HSE06 predicts that interstitial F (Fᵢ) in CaInF₅ (calcium indium fluoride) (C2/c) has a (1+/0) defect level above the top of the valence band of 0.85 eV, a (1+/0) defect level below the bottom of the conduction band of 6.52 eV, a (0/1-) defect level above the top of the valence band of 1.90 eV and a (0/1-) defect level below the bottom of the conduction band of 5.47 eV.